Computed values

added sulfur atom in amorphous TaN, in one cell, at the highest saddle of the easiest endless path, with nearby atoms N 1.65, Ta 2.42, Ta 2.59, Ta 2.60, Ta 2.67, Ta 2.86, Ta 3.05, Ta 3.07 Å away, without zero-point energy
functional: RPBE on rescaled r2SCAN geometries
remark: not checked against measurements; the glass itself settled at a saddle, which makes this unsure; a most stable site has a host atom moved to another place, and a lower one may have been missed; for H in metallic glasses such barriers are mostly above the measured ones; a learned potential made the glass
activation energy of diffusion: 4.15 eV

an extra N atom in amorphous Ta50Si20N30, mean over cells, without zero-point energy
functional: RPBE on rescaled r2SCAN geometries
remark: not checked against measurements; the glass itself settled at a site, which makes this unsure; exchange with the host's own atoms wasn't searched, and may be easier; for H in metallic glasses such barriers are mostly above the measured ones; a learned potential made the glass
activation energy of diffusion: 2.07 eV